## diiron boride (I4/mcm), substitutional nitrogen on the boron site, site fraction 1/8
GGA-PBEsol results
lattice constant a: 4.956 Å
lattice constant c: 4.224 Å
mean distance from the doped site to its 10 nearest neighbours: 2.141 Å
change in volume per atom: 0.520 %

## NbAs (I41md), (110) surface, 6.1 Å film
GGA-PBE results
remark: doubtful: it includes the strain energy of another functional's geometry
surface energy: 1.78 J/m2

## 1T-HfS2 (P-3m1)
optB88-vdW results
mean electron effective mass: 0.61 m_e

## TaNb6P7 (P-6m2), neutral phosphorus monovacancy (site 1 of 4), simulation box of 42 atoms
GGA-PBE results
remark: doubtful
net spin moment of the cell: 0.348 μB
largest spin moment on one atom: 0.022 μB

## germanium dioxide (C2/m), substitutional vanadium on the germanium site (5-fold site), site fraction 1/12
GGA-PBE results
remark: doubtful
largest spin moment on one atom: 0.647 μB

## PdIrGe (Pm)
GGA-PBEsol results
formation energy: -0.25 eV/atom

## alpha-quartz SiO2 (P3221), (0001) surface, 5.5 Å film
GGA-PBEsol results
mean distance to the nearest neighbour: 1.586 Å
distance between the film's outermost nuclei: 4.515 Å
shortest distance between two atoms: 1.530 Å

## ordered Zr0.25Ti0.75Si0.75Ge0.25 (Pm), substitutional antimony on the silicon site (site 2 of 3), 16.7% Sb-doped, at a (001) biaxial strain of +2.4% (ordered structure's axes)
GGA-PBEsol results
lattice constant a: 5.215 Å
lattice constant b: 3.731 Å
lattice constant c: 7.188 Å
mean distance from the doped site to its 9 nearest neighbours: 2.758 Å
change in volume per atom: 2.353 %

## cubic boron arsenide, (110) surface plane, 10.2 Å thick film
r²SCAN results
surface energy: 1.60 J/m2

## HfSSe (R3m)
GGA-PBEsol results
remark: doubtful: it includes the strain energy of another functional's geometry
formation energy: -1.32 eV/atom

## WTiO4 (Cmmm), (100) surface plane, 13.4 Å thick film
GGA-PBE results
surface energy: 0.75 J/m2

## ordered PbS0.5Te0.5 (R-3m)
r²SCAN results
theoretical band gap: 0.89 eV

## La2NiSi3 (P-6m2), (11-20) surface plane, 8.1 Å thick film
LDA results
mean distance to the nearest neighbour: 2.510 Å
distance between the film's outermost nuclei: 6.229 Å
shortest distance between two atoms: 2.244 Å

## w-aluminum nitride, (10-10) surface plane, 8.1 Å thick film
PET-MAD-S 1.6 (machine-learned potential) results
surface energy: 2.35 J/m2

## ordered CdSe0.5Te0.5 (P3m1), (11-20) surface plane, 4.4 Å thick film
GGA-PBEsol results
ionization energy: 5.70 eV

## dhcp aluminum, neutral interstitial aluminum, simulation box of 48 atoms
LDA results
remark: doubtful
density of states within about 0.4 eV of the Fermi level: 0.445 states/eV per atom